Calculated properties

* PbAu2P2 in Cmcm: PBEsol calculated energy gap 0.00 eV
* Ga2Al3As3Sb2 in Cm, neutral As vacancy (site 3 of 3), 30-atom cell, from the pure elements: PBE+D3(BJ) (remark: doubtful: it includes the strain energy of another functional's geometry) formation energy 2.72 eV
* ordered CdS0.5Se0.5 in P3m1, P_S defect, 1 in every 9 substituted: PBE (remark: doubtful) net spin magnetic moment per cell 0.204 Bohr magnetons, highest spin moment of any atom 0.034 Bohr magnetons
* SnGe2N4 in P2_1/m: PBEsol polycrystalline shear modulus in the Voigt-Reuss-Hill approximation 55.80 GPa, aggregate Young's modulus Y (VRH) 150.0 GPa, ν_VRH 0.344, Vickers hardness (empirical model) 8.426 GPa, polycrystalline longitudinal elastic wave velocity vl 6.513 km s⁻¹
* NaSbSeTe in R3m, neutral Se-on-Sb antisite, 28-atom cell: HSE06 (remark: doubtful) calculated max. energy gap near EF 0.451 eV, net spin magnetic moment per cell 1 Bohr magnetons
* zirconium molybdate (ZrMo2O8) in P-3m1, freestanding sheet, number of layers: 2: PBE+D3(BJ) energy of cleavage 0.46 J m⁻²
* GeGaSbTe4, Al_Ge defect in a sheet, 1 in every 4 substituted: PBE (remark: doubtful) WF 4.81 eV
* PtSnS4 in P-3m1, Sb_Sn defect, doped at 1 in 4, biaxially strained by +2% in the (0001) plane: PBE+D3(BJ) length of lattice vector a 3.687 angstrom, unit-cell edge length c 10.30 angstrom, mean dopant-site bond length (CN = 6) 2.642 angstrom, per-atom volume change ΔV/V0 -0.195 %